{"compound": "CHOH adsorbed on Mo(321) precovered with 3.6 N(CH3)2 per nm²", "system": "1.11 nm² cell", "method": "rev-vdW-DF2", "remark": "this method missed its lab check on clean surfaces; an adsorbed state may be short-lived", "formation energy referenced to gas-phase CH4, H2O and H2 [eV]": 1.28, "adsorption energy relative to that on the clean surface (positive = destabilized) [eV]": 0.36}
{"compound": "F dopant at the O site of amorphous Ga-Zn-O with cation ratio Ga:Zn = 1:1", "system": "at an O site originally bonded to Ga at 1.83 Å, Ga at 1.84 Å, Zn at 1.98 Å, Fermi level at the conduction band minimum, against ½F2 and ½O2", "method": "DD-PBE0", "remark": "a learned potential made the glass; not checked against measurements; one site in one model; includes a lasting rearrangement of the glass", "formation energy at charge +1 [eV]": 0.99}
{"compound": "Si vacancy near the interface in a HfO2/SiO2/Si(001) stack", "system": "4.4 Å into the Si from interface 1, the upper (001) face of Si against SiO2, at a site bonded to 4 Si, Fermi level at the VBM of Si, against Si", "method": "r²SCAN", "remark": "one site in one model; the defect moves or rebonds away from this site; not checked against measurements", "formation energy of the defect with charge q = -2 [eV]": 5.04}
{"compound": "Zr(MeCp)(CH3) adsorbed on Al-terminated D023-ZrAl3(110)", "method": "rev-vdW-DF2", "remark": "this method missed its lab check", "formation energy E_f with respect to solid zirconium and gaseous CH4 and H2 [eV]": 4.25}
{"compound": "CH3CH(CH2)CH3 adsorbed on Al/Cu-terminated η2-CuAl(001) (axes b < c < a)", "method": "rev-vdW-DF2", "remark": "this method missed its lab check", "E_f (vs. CH4(g), H2(g)) [eV]": 1.69}
{"compound": "SiH3SiHSiH3 on N(CH3)2-covered, Si-terminated Mo3Si(110) (N(CH3)2 coverage 3.7 nm⁻²)", "system": "1.35 nm² cell", "method": "RPBE//rev-vdW-DF2", "remark": "the same calculation in rev-vdW-DF2 missed its lab check on clean surfaces; the layer rearranges into a higher form than its reference, and a lower one may exist; an adsorbate has partly split; the search may have missed a lower arrangement of the layer", "E_f (vs. SiH4(g), H2(g)) [eV]": -0.44, "adsorption energy relative to that on the clean surface (positive = destabilized) [eV]": 0.64}
{"compound": "N_O near the SiO2/GaN polar-face interfaces", "system": "6.0 Å into the amorphous SiO2 from interface 2, the N face, (000-1), of GaN against SiO2, at a site bonded to 2 Si, Fermi level at the VBM of GaN, against N2 molecules and O2 molecules", "method": "HISS", "remark": "one site in one model; includes a wider rearrangement of the stack; not converged with the cell's size; not checked against measurements", "formation energy of the defect with charge q = +3 [eV]": 1.16, "formation energy of the defect with charge q = +2 [eV]": 2.22}
{"compound": "nitrogen substituting for oxygen near the interface of amorphous HfO2 on amorphous InGaZn4O7", "system": "5.5 Å into the amorphous HfO2 from interface 2, at a site bonded to 4 Hf, Fermi level at the VBM of amorphous InGaZn4O7, against N2 molecules and O2 molecules", "method": "HSE", "remark": "one site in one model; includes a wider rearrangement of the stack; not converged with the cell's size; not checked against measurements", "formation energy of the defect with charge q = +5 [eV]": -6.92, "formation energy of the defect with charge q = +4 [eV]": -4.60, "formation energy of the defect with charge q = +3 [eV]": -2.00, "formation energy of the defect with charge q = +2 [eV]": 0.38, "formation energy of the defect with charge q = +1 [eV]": 2.89}
{"compound": "RhSi", "space_group": "Pnma", "system": "neutral Si vacancy, rich limits set by the pure elements or spontaneous vacancies, ignoring other compounds", "method": "PBEsol on r2SCAN geometries", "remark": "not checked against measurements", "formation energy in the Rh-rich limit [eV]": 1.52, "formation energy in the Si-rich limit [eV]": 3.29}
{"compound": "SiH3 on Rh(111) + 2.5 Me-amd/nm² precoverage", "system": "1.57 nm² cell, Me-amd: N,N'-dimethylacetamidinate", "method": "rev-vdW-DF2", "remark": "this method missed its lab check on clean surfaces; a bond is so stretched that an adsorbate may be little more than its pieces", "E_f (vs. SiH4(g), H2(g)) [eV]": -2.31}
{"compound": "nickel cyclo[C(CHCH3)CHCHCHCH] species on Al-terminated NiAl(100)", "method": "RPBE//rev-vdW-DF2", "remark": "the same calculation in rev-vdW-DF2 missed its lab check", "formation energy E_f with respect to solid nickel and gaseous CH4 and H2 [eV]": 6.90}
{"compound": "O vacancy near the interface of amorphous HfO2 on monolayer WS2", "system": "4.3 Å into the amorphous HfO2 from interface 2, at a site bonded to 4 Hf, Fermi level at the VBM of monolayer WS2, against O2 molecules", "method": "HISS", "remark": "one site in one model; includes a wider rearrangement of the stack; not converged with the cell's size; a lower structure may be missing; not checked against measurements", "formation energy of the defect with charge q = +2 [eV]": -0.02}